Calculated properties

Compound, Symmetry, System, Functional, Remark, Result
MnRhAl2, I4/mmm, "double counting: fixed, bands: r2scan, kelvin: 600, wavelength: 5000", r2SCAN+DMFT at 600 K with a fixed double counting, -, "paramagnet's gap in DMFT's optics 0.0 eV; reflectance at 5000 nm by DMFT 84 %; absorption coefficient at 5000 nm by DMFT 27.3 per μm; weight of the conductivity under 0.5 eV by DMFT, as a share of the bands' 55 %; solar absorptance of a flat surface by DMFT 45.5 %; daylight transmittance of a metal's 10 nm film by DMFT 29 %"
Mn3FeAl4, P4/mmm, "u: 0.5, j: 0.0, double counting: fixed, kelvin: 600, wavelength: 555", "r2SCAN+DMFT at 600 K with U = 0.5 eV, J = 0 eV and a fixed double counting", -, "paramagnet's gap in DMFT's optics 0.0 eV; reflectance at 555 nm by DMFT 48 %; absorption coefficient at 555 nm by DMFT 60.8 per μm; weight of the conductivity under 0.5 eV by DMFT, as a share of the bands' 94 %; solar absorptance of a metal's flat surface by DMFT 40 %; daylight transmittance of a metal's 10 nm film by DMFT 31 %"
TaMn3, P3m1, "j: 1.2, double counting: fixed, bands: r2scan, kelvin: 600, wavelength: 5000", r2SCAN+DMFT at 600 K with J = 1.2 eV and a fixed double counting, -, "paramagnet's gap in DMFT's optics 0.0 eV; reflectance at 5000 nm by DMFT 82 %; absorption coefficient at 5000 nm by DMFT 24.9 per μm; weight of the conductivity under 0.5 eV by DMFT, as a share of the bands' 71 %; solar absorptance of a metal's flat surface by DMFT 38.2 %; daylight transmittance of a metal's 10 nm film by DMFT 19 %"
Fe7O4(PO4)4, P-1, "u: 5.5, double counting: following, bands: pbesol, kelvin: 600, wavelength: 633", PBEsol+DMFT at 600 K with U = 5.5 eV and no U on the anions, with a gap that is probably too wide, paramagnet's gap in DMFT's optics 2.3 eV; reflectance at 633 nm by DMFT 10 %; absorption coefficient at 633 nm by DMFT 0.0 per μm; photon energy at which an insulator's absorption reaches 5 per μm by DMFT 3.5 eV; solar absorptance of an insulator's 200 nm film by DMFT 10 %
FePt2, I4/mmm, "double counting: fixed, kelvin: 600, wavelength: 800", r2SCAN+DMFT at 600 K with a fixed double counting, -, "paramagnet's gap in DMFT's optics 0.0 eV; reflectance at 800 nm by DMFT 77 %; absorption coefficient at 800 nm by DMFT 96.2 per μm; weight of the conductivity under 0.5 eV by DMFT, as a share of the bands' 66 %; solar absorptance of a metal's flat surface by DMFT 25 %; daylight transmittance of a metal's 10 nm film by DMFT 17 %"
VCo, Pm-3m, "u: 0.0, j: 0.0, double counting: fixed, kelvin: 600, wavelength: 248", "r2SCAN+DMFT at 600 K with U = 0 eV, J = 0 eV and a fixed double counting", -, "paramagnet's gap in DMFT's optics 0.0 eV; reflectance at 248 nm by DMFT 68 %; absorption coefficient at 248 nm by DMFT 163.5 per μm; weight of the conductivity under 0.5 eV by DMFT, as a share of the bands' 100 %; solar absorptance of a metal's flat surface by DMFT 37 %; daylight transmittance of a metal's 10 nm film by DMFT 12 %"
Ti4ZnN2, P63/mmc, "double counting: following, bands: r2scan, kelvin: 600, wavelength: 5000", r2SCAN+DMFT at 600 K with no U on the anions, -, "paramagnet's gap in DMFT's optics 0.0 eV; reflectance at 5000 nm by DMFT 83 %; absorption coefficient at 5000 nm by DMFT 24.9 per μm; weight of the conductivity under 0.5 eV by DMFT, as a share of the bands' 98 %; solar absorptance of a flat surface by DMFT 44.3 %; daylight transmittance of a metal's 10 nm film by DMFT 28 %"
Mg3Fe8Cd, R3m, "double counting: fixed, bands: r2scan, kelvin: 600, wavelength: 5000", r2SCAN+DMFT at 600 K with a fixed double counting, -, "paramagnet's gap in DMFT's optics 0.0 eV; reflectance at 5000 nm by DMFT 86 %; absorption coefficient at 5000 nm by DMFT 31.9 per μm; weight of the conductivity under 0.5 eV by DMFT, as a share of the bands' 90 %; solar absorptance of a flat surface by DMFT 34.9 %; daylight transmittance of a metal's 10 nm film by DMFT 24 %"